DFT results

Cs4Au2PAs (Amm2) was studied in PET-MAD-S 1.6 (machine-learned potential), where its Debye temperature (elastic) equals 106.8 K.
ZrTaN2 (P-3m1) was studied in DFT (PBEsol), where its Debye temperature (elastic) equals 617.2 K.
TaZnGaSi (I-4m2) was studied in HISS, where its Debye temperature (elastic) equals 430.1 K.
NbAuAl (I4mm) was studied in MACE-MPA-0 (machine-learned potential), where its Debye temperature (elastic) equals 313.7 K.
Within DFT (PBEsol), AuIn2Ga (R3m) is found to have a Debye temperature (elastic) of 125.9 K.
Within DFT (PBEsol), TiRh2Ni (P4/mmm) is found to have a Debye temperature (elastic) of 504.9 K.
GeSiO4 (P2/c) was studied in DFT (PBEsol), where its Debye temperature (elastic) equals 911.5 K.
Within DFT (PBEsol), Pt2MgGa (P4/mmm) is found to have a Debye temperature (elastic) of 283.0 K.
Within PET-MAD-S 1.6 (machine-learned potential), Au2NaAg5 (Cmmm) is found to have a Debye temperature (elastic) of 204.9 K.
IrCu (R-3m) was studied in DFT (PBEsol), where its Debye temperature (elastic) equals 367.7 K.
Within DFT (PBEsol), CaMgLaAg (F-43m) is found to have a Debye temperature (elastic) of 221.3 K.
In2AlGaTe4 (P1) was studied in DFT (r2SCAN), where its Debye temperature (elastic) equals 160.6 K.
Within DFT (PBEsol), ScIn3S6 (R3) is found to have a Debye temperature (elastic) of 294.3 K.
Within PBE0, Mg2ZnCdHf2O8 (Imm2) is found to have a Debye temperature (elastic) of 439.7 K.
AgGaSe2O8 (C2/m) was studied in DFT (PBEsol), where its Debye temperature (elastic) equals 310.3 K.
Within DFT (PBEsol), NaGeP (P3m1) is found to have a Debye temperature (elastic) of 337.8 K.
Within DFT (PBEsol), IrPtGeSi (Pmc21) is found to have a Debye temperature (elastic) of 348.5 K.
Within DFT (PBEsol), PdAuAg (I4mm) is found to have a Debye temperature (elastic) of 232.0 K.
Within DFT (PBEsol), La2PTe (P4/mmm) is found to have a Debye temperature (elastic) of 267.7 K.
ZnTlAlS3Te (P1) was studied in PET-OMat-S (machine-learned potential), where its Debye temperature (elastic) equals 223.8 K.
YHfZn2 (P4/mmm) was studied in DFT (PBEsol), where its Debye temperature (elastic) equals 274.1 K.
YLuO2H2 (P-4m2) was studied in DFT (PBEsol), where its Debye temperature (elastic) equals 491.6 K.
Cd2BeSSe2 (P3m1) was studied in DFT (PBEsol), where its Debye temperature (elastic) equals 231.0 K.
Ba4RhAsBrCl (P2/m) was studied in PET-MAD-S 1.6 (machine-learned potential), where its Debye temperature (elastic) equals 181.4 K.